DFT results

crystal	symmetry	system	theory	share of the lattice thermal conductivity that is tunnelling between modes at 300 K by the Boltzmann equation in a learned potential [%]	share of the heat-carrying phonons' scattering that is by four-phonon collisions at 300 K by the Boltzmann equation in a learned potential [%]	free path beyond which half of the heat is carried at 300 K by the Boltzmann equation in a learned potential [nm]	lattice thermal conductivity along a at 300 K by the Boltzmann equation in a learned potential [W/(m K)]	lattice thermal conductivity along b at 300 K by the Boltzmann equation in a learned potential [W/(m K)]	lattice thermal conductivity along c at 300 K by the Boltzmann equation in a learned potential [W/(m K)]
Eu1 O4 Y2	Pnma	temperature: 300, grain: 20	Boltzmann equation in PET-OMat, on a structure that the potential relaxed and DFT didn't	13.81	10.8	8.1	1.79	5.06	1.94